Computed values

When Rb2VF2Cl4 (C2/m) is calculated with DFT-PBEsol (remark: doubtful), the directionally averaged hole effective mass (harmonic mean) is 3.844 m_e.

We ran DFT (r2SCAN) on BaSrCd2Cr4O16 (P-4m2) (remark: doubtful) and found that its directionally averaged hole effective mass (harmonic mean) is 2.290 m_e.

We ran hybrid DFT (HSE06) on Mg4BeZnS4Se2 (Amm2) (remark: doubtful) and found that its directionally averaged hole effective mass (harmonic mean) is 0.551 m_e.

We ran TASK on MgCd2SSe2 (Cmc2_1) and found that its directionally averaged hole effective mass (harmonic mean) is 0.594 m_e.

When MgTe (magnesium telluride) (Cmc2_1) is calculated with DFT-PBEsol, the directionally averaged hole effective mass (harmonic mean) is 0.443 m_e, the G_Hill is 11.14 GPa, the E_VRH is 30.33 GPa, the Poisson's ratio (Voigt–Reuss–Hill average) is 0.361, the polycrystalline longitudinal elastic wave velocity vl is 3.687 km s⁻¹ and the vt (polycrystal) is 1.718 km s⁻¹.

We ran DFT (r2SCAN) on ordered CdS0.75Te0.25 (Cm) (remark: doubtful) and found that its directionally averaged hole effective mass (harmonic mean) is 0.345 m_e.

We ran HSEsol on MnNiS2O8 (P-3m1) (remark: doubtful) and found that its directionally averaged hole effective mass (harmonic mean) is 1.750 m_e.

We ran TM on RbKPtTe2 (Imm2) (remark: doubtful) and found that its directionally averaged hole effective mass (harmonic mean) is 1.562 m_e.

We ran DFT (LDA) on a two-dimensional (2D) nanosheet of ordered GeS0.5Se0.5 (Pmc2_1) (1 layer thick) and found that its directionally averaged hole effective mass (harmonic mean) is 0.141 m_e.

We ran r2SCAN+D3(BJ)-ATM on CdSn2I6 (C2/m) and found that its directionally averaged hole effective mass (harmonic mean) is 0.739 m_e.

When YLuW2N6 (C2/c) is calculated with DFT (r2SCAN), the directionally averaged hole effective mass (harmonic mean) is 0.919 m_e and the mixing enthalpy with respect to C2/c YWN3 and C2/c LuWN3 is 11.16 meV/atom.

When Ag2GeS3 (Cc) is calculated with DFT (r2SCAN), the directionally averaged hole effective mass (harmonic mean) is 0.504 m_e.